monoclinic ZrO2 (P21/c), La on Zr's site next to interstitial H, charge +1, spin 1/2, about C1 symmetry, nucleus: Zr with 7 O at 2.01 to 2.37 Å, 2.13 Å from the atom with the most spin
functional: r2SCAN on HSE06 geometries
remark: a lower, rearranged state exists
quadrupolar coupling constant of ⁹¹Zr: -44.9 MHz
Voronoi spin population of the atom: -0.013 electrons